Calculations on GeSi3 (No. 160) (+1.6% biaxial strain in the (0001) plane) with HSE06 hybrid DFT yield a calculated lowest direct bandgap of 1.439 eV.